wurtzite GaN with Sr on 12.5% of the cation sites and Zr on 12.5% of the cation sites, stress-free, one quasi-random Ga36Sr6Zr6N48 cell; r2SCAN+rVV10; mass density 5.752 g/cc; effective polar-mode frequency perpendicular to the c-axis 473 cm-1; effective polar phonon frequency along c 441 cm-1
hexagonal GeO2, B-on-Ge substitution (B_Ge), net charge -1 e; r2SCAN (remark: such values missed their lab check); initial-state EB(defective) − EB(pristine) for O 1s, averaged over 2 atoms 3.6 Å from the defect center -0.74 eV; initial-state chemical shift of the oxygen 1s binding energy for one atom 3.9 Å from the centre of the defect, referenced to the perfect lattice -0.68 eV
TaN (#187), vacancies created by randomly removing Ta atoms, c = 11.8/100 per lattice site, or 24% relative to Ta sites only, static ions, directional average; PBEsol + Kubo-Greenwood (remark: not checked against measurements; unreliable and perhaps mostly an artifact, as the method gives even the perfect crystal a sizable resistivity; the host has few or slow carriers, so it may be off severalfold; a cell changed shape, which a film might not allow); ρ_res 497 μΩ cm; concentration-normalised residual resistivity of the defects 42 μΩ cm per % of sites
a free-standing (111) film of 4 cation layers cut from polar orthorhombic (Pca21) ZrO2, polar axis c, with 4 H2O taken up on each face and 1 × (H⁺ taken off on the positive face and H⁺ added on the negative face) per 46 Å² cell; one-shot HSE06 on r2SCAN+rVV10 orbitals and geometries (remark: not checked against measurements; some molecules are loosely bound and turn easily; sensitive to the arrangement of H); IP − IP_bare (each from the bulk valence band edge and averaged over both faces) -1.54 eV